Computed values

formula & case & functional & remark & energy difference between substitutional N and the most stable state of N there [eV] & ΔE(N_i) relative to the most stable N state there [eV] \\
\hline
N diffusion along the coincidence-site-lattice interface between Cu(111) and Ta-terminated WC-structured TaN(0001) & 4:3 surface unit cells, twist angle 30°, in-plane strain in TaN of -0.6% and -0.6% & DFT-PBEsol & the same calculation in r2SCAN missed its lab check; an idealized interface & 0.45 & 0.00 \\